- hydroxylated monoclinic ZrO2(-111), with 4.5 bridging OH per nm², O atom (bonded to O and 3 Zr of the surface) of adsorbed atomic O, coverage 0.75 per nm²: r2SCAN on r2SCAN+rVV10 geometries (remark: a bond of the surface opens; less sure, as electrons probably drifted into a level that the hole pulls down) Bader charge on O in the core-hole state, including the charge of the hole -0.44 e, ΔN_Bader of the adsorbate (core-hole state minus ground state, overestimates charge transfer) 0.70
- HfZrO4 in Pc, H_{i}–Al_{Zr} complex, net spin 1 μB at charge -1 and 0 μB at charge -2, in a metastable form at charge -2: HSE06 (remark: one charge is never the lowest (negative U); the host also self-traps holes; such values missed their lab check) emission FWHM at 0 K for hole capture in charge state -2 0.50 eV
- orthorhombic Hf0.5Zr0.5O2 between W(001) electrodes with 6.0 more O per nm², Zr atom (bonded to 7 O at 2.06 to 2.28 Å; bonded to the added O; 2.7 Å into the orthorhombic Hf0.5Zr0.5O2 from the electrode's outer plane that the polarization points towards) at interstitial O (1.9 Å into the orthorhombic Hf0.5Zr0.5O2 from the electrode's outer plane that the polarization points towards) in a stack: PBEsol ΔSCF on r2SCAN geometries (remark: atoms' shifts narrowly missed their lab check; one small model of the interface; the stack has a lower, rebuilt form; includes a wider rearrangement of the stack; without the defect, a final state screened by an electron from the metal, up to 1 eV under the poorly screened one; a final state screened by an electron from the metal, up to 1 eV under the poorly screened one) Zr 3d chemical shift relative to the same atom in the absence of the defect -0.07 eV, ΔEB^initial(Zr 3d) vs. the same atom without the defect -0.31 eV, core-hole screening contribution to the Zr 3d shift with respect to the same atom in the absence of the defect 0.24 eV
- clean Ge(001)-2x1, reaction SiH3Cl(g) → SiH2Cl* + H* (dissociative adsorption; SiH2Cl goes to the Sn atom and H to the Ge atom) at neighbouring atoms of two dimers in one row (bare Ge and bare Sn), 2.56 nm² cell: transition-state theory on RPBE//r2SCAN+rVV10 (remark: r2SCAN+rVV10 missed its lab check on barriers) common logarithm of the barrier-crossing frequency per free site, in s⁻¹, from the gas at 1 Torr and 300 °C -5.6, common logarithm of the barrier-crossing frequency per free site, in s⁻¹, from the gas at 1 Torr and 400 °C -4.5, common logarithm of the barrier-crossing frequency per free site, in s⁻¹, from the gas at 1 Torr and 500 °C -3.7
- HF-induced Si-Cl cleavage in Si(SiH3)3-Cl (halogen-etched Si cluster model, aqueous), 2 further explicit waters, etchant at 1 mol/L, associative path: ωB97M-V/SMD//B3LYP-D4 (remark: this method missed its lab check) E_elec(RC) rel. to isolated reactants -23.1 kJ mol⁻¹, electronic energy change from the isolated reactants to the first TS (silicon–fluorine bond formation and hydrogen transfer) -18.6 kJ mol⁻¹, electronic energy of the adduct intermediate relative to the separated reactants -39.0 kJ mol⁻¹, E_elec(TS2, Si–Cl breaking and H transfer) − E_elec(separated reactants) -4.3 kJ mol⁻¹, electronic energy of the post-reaction complex with respect to the separated reactants -50.6 kJ mol⁻¹
- gaseous Y(NH2)(OiPr)2, name: amidodiisopropoxoyttrium: B2GP-PLYP-D3(BJ)//ωB97X-D3(BJ) (remark: not checked against measurements) ionisation energy (vertical) 8.60 eV, adiabatic ionisation potential (AIP) 7.86 eV, vertical electron affinity 0.17 eV, adiabatic electron affinity 0.40 eV, vertical detachment energy of the anion 0.60 eV
- α-Al2O3, point defect Mo_{Al}, charge -1, spin 1, about C3 symmetry, nucleus: Mo with 6 O at 2.10 to 2.12 Å, part of the defect and with the most spin: r2SCAN on HSE06 geometries spin-up minus spin-down electron count in the atom's Voronoi cell 1.590 electrons
- second transition state in the aqueous cleavage of the Si-N bond of SiH3-NHSiH3 (a cluster model of hydrogen-rich nitride or polysilazane) by H3PO4, 3 further explicit waters, etchant at 1 mol/L, associative path; at this point: Si-N breaks: B3LYP-D4/C-PCM Si(central)–N(leaving) bond length 3.006 Å, imaginary frequency magnitude 89 1/cm
- H-covered GaP(001)-2×2, reaction Ga(C2H5)3(g) + H* → Ga(C2H5)2* + C2H6(g) (exchange with a surface group; the molecule's C atom bonds to the surface group's H atom, and the rest of the molecule stays on the surface) at a surface P atom, one H on each dimer, 1.18 nm² cell: rev-vdW-DF2//r2SCAN+rVV10 (remark: not checked against measurements) adsorption energy prior to reaction, negative for binding -1.07 eV, energy of the separated products relative to the separated reactants -1.49 eV, E(adsorbed products) − E(separated reactants), before desorption -1.40 eV
- m-HfO2, Cu_{i}–Ba_{Hf} complex, charge 0, spin 1/2, about C1 symmetry, nucleus: Ba with 7 O at 2.35 to 2.62 Å, part of the defect, 3.13 Å from the atom with the most spin: DD-PBE0 on HSE06 geometries (remark: the isotropic part lacks core polarization) isotropic ¹³⁷Ba hyperfine coupling a -3.47 MHz, anisotropic ¹³⁷Ba hyperfine parameter b (A∥ = a + 2b) 0.29 MHz
- Ga dangling bond with three N back-bonds and added OH near the SiO2 interface on the polar faces of Al0.25Ga0.75N, 0.6 Å into the Al0.25Ga0.75N from interface 1, the metal face, (0001), of Al0.25Ga0.75N against SiO2: r2SCAN (remark: one site in one model; the site was built around H, so may be tight; a lower structure may be missing; the passivant also bonds to other atoms; not checked against measurements) BE relative to a free OH radical (positive = bound), charge state 0 initial and final 4.75 eV, binding energy relative to the gas-phase OH radical (positive when bound), Fermi energy at the VBM of Al0.25Ga0.75N 2.38 eV, energy to remove the bound OH as a free radical, with EF at mid-gap of Al0.25Ga0.75N 3.83 eV, binding energy of OH (positive for bound) referenced to the free OH radical, EF at the conduction-band minimum of Al0.25Ga0.75N 4.75 eV
- V_Si + 2 H near the Si4O5N2/Si(001) interface, 3.4 Å into the Si from interface 1: HSE06 (remark: one site in one model; shallow levels aren't counted) charge state of lowest formation energy with EF at the silicon valence band edge 0.00 e, stable charge state at the Si CBM -1 e
- Si(100)-2×1 surface saturated with H–Si–Si–OH dimers, all oriented the same way within a row, F atom (in F2S, which has no bond to the surface; bonded to S; one of 2 alike) of reacted SF4 (split into F2S (with no bond to the surface) and 2 × F (on Si)), coverage 0.85 per nm²: r2SCAN on r2SCAN+rVV10 geometries (remark: the surface is metastable, as it has a lower form; other products may be lower) ground-state Bader charge of F -0.66 e, CLS_max − CLS_min for F 1s over like atoms (initial state) 0.12 eV
- Nb2N in P-31m, F migration by the interstitial mechanism: RPBE on rescaled r2SCAN geometries (remark: not checked against measurements; the barrier for three-dimensional diffusion is at rougher settings; one hop wasn't confirmed by a DFT saddle, so a barrier may be higher) 3D migration energy barrier Em without zero-point correction 1.24 eV, energy barrier to diffusion in 3D with zero-point vibrational energy from r2SCAN 1.22 eV
- Mo(110)-(2×1) with 0.5 ML of O in threefold hollow sites, surface O atom (bonded to 3 Mo, and to Hf of the adsorbate; 0.2 Å above the adsorbate-free surface's top heavy atom) beside intact adsorbed HfCp2Cl2, coverage 0.89 per nm²: r2SCAN+rVV10 minimum O–Mo bond length 2.09 Å, longest O-Mo bond distance 2.20 Å, interatomic distance of the O-Hf bond (substrate to adsorbate) 2.15 Å
- a-In-Ga-O (cation ratio In:Ga = 1:1), O atom (bonded to 2 In and 2 Ga; 2.84 Å from the defect) at an O vacancy with one H 3.4 Å away (charge -1; as H on metal; the missing O was bonded to 3 In and 1 Ga; the metals nearest to the vacant site are In at 1.5 Å, In at 2.0 Å, Ga at 2.2 Å, In at 3.3 Å and Ga at 3.6 Å): LAK on r2SCAN geometries (remark: such values missed their lab check; a learned potential made the glass; metals trap two of the electrons, and in HSE06 such forms are almost never as stable as charge +1) ¹⁷O quadrupole coupling constant (C_Q) -2.21 MHz
- unterminated 4H-SiC(11-20) surface, surface Si atom (bonded to 3 C, and to Cl of the adsorbate; 0.1 Å below the adsorbate-free surface's top heavy atom) beside reacted SiMe3Cl (split into C2H6ClSi (on C and Si) and CH3 (on Si)), coverage 0.93 per nm²: r2SCAN+rVV10 (remark: other products may be lower) minimum Si–C bond length 1.76 Å, longest Si-C bond distance 1.88 Å, interatomic distance of the Si-Cl bond (substrate to adsorbate) 2.29 Å
- Y-substituted polar orthorhombic ZrO2 with Y on 12.5% of cation sites and 3.12% of the O sites vacant to compensate it, clamped to the polar phase's (111) plane at 0% biaxial strain, in its own lowest orientation, one quasi-random Zr28Y4O62 cell: r2SCAN+rVV10 average Bader charge of Y 2.26 e, average Bader charge of Zr 2.68 e, average Bader charge of O -1.35 e
- α-cristobalite SiO2(101) with 4.9 single silanols per nm², band of the Si-O stretch of OH bonded to Si (one mode per cell) at the reacting site after the step O-H* + Hf(OEt)4 → O-Hf(OEt)3* + EtOH, 1.6 nm² cell: PBEsol (remark: not checked against measurements; the product may have lower forms; rough, from few k-points) integrated IR absorption intensity per cell, summed over both in-plane polarisations 100 km/mol
- fourth transition state in the aqueous cleavage of the B-N bond of B(NH2)(OH)-NHB(NH2)2 (a cluster model of boron nitride) by HF, 3 further explicit waters, etchant at 1 mol/L, associative path; at this point: B-N breaks: B3LYP-D4/C-PCM B(central)–N(leaving) bond length 2.146 Å, imaginary frequency magnitude 258 1/cm
- reaction Al(CH3CH(CH2)CH3)3* → Al(CH3CH(CH2)CH3)2* + CH3CH(CH2)CH3* on Al/Ni-terminated NiAl(110) precovered with 1.8 CH3CH(CH2)CH3 per nm², 1.64 nm² cell: rev-vdW-DF2 (remark: this method missed its lab check on clean surfaces' barriers) apparent activation barrier, referenced to the gas-phase reactant -1.25 eV
- bare TiN(100), etch step *NH2 + *NH → *N + NH3(g) (NH3 forming from NH2 and a neighbouring NH; once the site has reacted with 3 HBr), 1.16 nm² cell: r2SCAN+rVV10 (remark: not checked against measurements; a higher saddle may lie on the way; its electronic state is in doubt; the initial surface may have a lower form; the reference surface relaxed to a lower form; the saddle covers only a later part of the step; the saddle covers only part of the step) reverse activation energy from the adsorbed products 1.61 eV
- RuSi in Pm-3m, point defect Nb_{i}: r2SCAN (remark: not checked against measurements; it pushes an atom of Si off its site) solution energy of Nb relative to bulk Nb 7.08 eV
- a-Ga-Zn-O (cation ratio Ga:Zn = 1:1), Zn atom (bonded to 4 O at 1.85 to 2.03 Å), defect-free, quenched sample 3: LAK on r2SCAN geometries (remark: such values missed their lab check; a learned potential made the glass) ⁶⁷Zn quadrupolar coupling constant C_Q -25.2 MHz
- amorphous Al2O3 on amorphous InGaZnO4, Al atom (bonded to 5 O at 1.80 to 2.00 Å; bonded to the added O; 3.5 Å into the amorphous Al2O3 from the interface) at interstitial O (charge -2; 1.8 Å into the amorphous Al2O3 from the interface) in a stack: HSE06 ΔSCF (remark: atoms' shifts narrowly missed their lab check; one small model of the interface; includes a wider rearrangement of the stack; atoms move off their sites; the frozen core made Al's shifts 12% off in test molecules) ΔBE(Al 2p) vs. the interior mean of defect-free amorphous Al2O3 -0.64 eV
- C2H5 adsorbed on the TiSi2 (131) facet terminated by silicon and titanium (C54 structure, a axis shortest, c axis longest): rev-vdW-DF2 adsorbate net charge from Bader charge analysis -0.63 e, ΔWF on adsorption, 1.11 nm² per adsorbate -0.41 eV, ω_max of the adsorbate (harmonic) 2990 1/cm
- NbN in P-6m2, Au migration by the vacancy mechanism, on Nb's site, paired with a vacancy of Nb: PBEsol on r2SCAN geometries (remark: the same calculation in r2SCAN missed its lab check) extrinsic diffusion activation energy (fixed vacancy concentration) 2.20 eV
- AlSb in F-43m, cleavage on the (100) plane, cut between atomic planes 1.54 Å apart, with Al outermost on one side and Sb on the other: r2SCAN number of broken bonds per unit area 10.5 per nm², longitudinal elastic constant normal to the plane 86 GPa
- β-Si3N4(0001) with 6.0 NH2 and 6.0 NH per nm², reaction Fe(CO)5 → Fe(CO)4* + CO (neutral ligand's displacement), 1.50 nm² cell: RPBE//r2SCAN+rVV10 (remark: not checked against measurements) activation barrier from the adsorbed state 1.72 eV, saddle-point energy relative to the separated reactants 1.96 eV, reverse activation energy from the adsorbed products 0.33 eV, overall reaction barrier, maximum energy rise from any state to a subsequent state, including product desorption 1.96 eV
- single Cr atom on unsupported pristine monolayer hexagonal BN at 2% equibiaxial tensile strain: r2SCAN+rVV10 (remark: this method missed its lab check) −ΔE_ads at the most stable site, relative to the free atom 0.28 eV, energy of the transition state for crossing the sheet, with the free atom as zero 5.31 eV, energy at the most stable site relative to bulk Cr 3.47 eV, E_f of the penetration transition state (μ_Cr = bulk Cr) 9.06 eV
- a-InGaZnO (In:Ga:Zn = 1:4:1), O atom (bonded to 2 Ga and 1 Zn; to 3 Ga and 1 Zn without the defect; 3.45 Å from the defect) at interstitial H (charge -1; as a hydroxyl; nearest metals Ga at 2.5 Å, Ga at 2.5 Å, Ga at 2.7 Å, Ga at 2.9 Å and Zn at 2.9 Å): LAK on r2SCAN geometries (remark: such values missed their lab check; a learned potential made the glass; metals trap two of the electrons, and in HSE06 such forms are almost never as stable as charge +1; includes a lasting rearrangement of the glass) ¹⁷O quadrupole coupling constant (C_Q) 3.97 MHz
- a-In-Ga-O (cation ratio In:Ga = 3:1), In atom (bonded to 7 O; 3.89 Å from the defect) at interstitial H (charge -1; as H on metal; nearest metals Ga at 1.6 Å, Ga at 2.9 Å, In at 2.9 Å, In at 3.0 Å and Ga at 3.2 Å): r2SCAN (remark: such values missed their lab check, which had only other elements; a learned potential made the glass; usually not the lowest form at this charge) nuclear quadrupole interaction constant C_Q(¹¹⁵In) -180 MHz, EFG asymmetry parameter η 0.34